r2SCAN meta-GGA gives YSc6Mg (No. 187) a magnetisation of 0.30 T and a spin polarisation at Fermi level of 11 %.

r²SCAN+U gives Na2CaFeCl6 (No. 1) a magnetisation of 0.19 T.

r²SCAN+U predicts that KNp(AsO4)2 (No. 12) has a magnetisation of 0.11 T.

r2SCAN meta-GGA predicts that Ac6NpO12 (No. 148) has a magnetisation of 0.034 T.